First-principles data

Formula  Space group  System  Theory  Result
NaCuF6  R-3m  P = 1.5 GPa  mBEEF  calculated E_gap 0.44 eV
ordered ZnSn0.5Si0.5As2  I-42m  ε_biax = -0.8% in the (001) plane  HSE  calculated lowest direct bandgap 0.792 eV; elastic strain energy 1.040 meV atom⁻¹; average in-plane stress (tensile positive) -0.903 GPa